Computed values

Compound & Space group & Case & Functional & Remark & Result \\
\hline
FePtGe$_2$ & P2$_1$ & +1.2% (001) biaxial strain & WC & - & magnetic moment 0.0 μB per atom \\
InSc$_2$N$_3$ & Immm & same cell size and shape as YSc$_2$N$_3$ & PET-OMat-S (machine-learned potential) & without LO-TO splitting & highest zone-center phonon 499 cm⁻¹ \\
Hf$_2$Zr$_3$Ti$_3$Si$_8$ & Pmm2 & - & r²SCAN & - & lattice constant a 3.745 Å; lattice constant b 7.527 Å; lattice constant c 9.545 Å; density 6.165 g/cm³; mean distance to the nearest neighbour 2.643 Å; shortest distance from Hf to its first shell of neighbours 2.666 Å \\
Ba$_3$SeTe$_2$ & P$\bar{6}$m2 & - & GW (G0W0 from PBE) & - & computed band gap 2.8 eV \\